Calculated properties

| crystal | space group | case | theory | result |
|---|---|---|---|---|
| TaRu2In | Fm-3m | - | LDA | density of states within about 0.2 eV of the Fermi level 0.158 states/eV per atom; mean Fermi velocity 2.922 10⁵ m/s |
| Hf2TiZr6Ag3 | Cmmm | -1.5% biaxial strain parallel to (001) | GGA-PBEsol | lowest optical phonon at the zone centre (negative if imaginary) 83.92 cm⁻¹ |
| TiPdNi2Ge2 | P4mm | - | SevenNet-0 (machine-learned potential) | volume 14.0 Å³ per atom |
| HfTiNS | R3m | - | MACE-MPA-0 (machine-learned potential) | formation energy -1.58 eV per atom |